Formula; Space group; System; Theory; Elastic strain energy [meV per atom]; Mean in-plane normal stress in the tension-positive convention [GPa]
ordered Ge0.125Si0.875; #215; -0.75% biaxial strain parallel to (001); LDA; 1.136; -1.250
NbAlSr2O6; #123; -3% biaxial strain parallel to (100); PBEsol; 27.89; -13.08
high-temperature V3O5; -; -1% biaxial strain parallel to (001); CHGNet 0.3.0 (machine-learned potential); 0.888; -1.414
cubic TiBaO3; #221; -1% biaxial strain parallel to (001); PBE; 2.769; -3.240